{"compound": "Cd6S5Se", "space_group": "Pmm2", "method": "r2SCAN+D4", "effective mass of electrons [mₑ]": 0.14}
{"compound": "PbMgSSe", "space_group": "C2/m", "method": "GLLB-SC", "effective mass of electrons [mₑ]": 0.43}
{"compound": "Pb3ZnSTeSe2", "space_group": "Amm2", "method": "r2SCAN", "effective mass of electrons [mₑ]": 0.31}
{"compound": "BeZnCd2S4", "space_group": "P-42m", "method": "r2SCAN+D4", "effective mass of electrons [mₑ]": 0.22}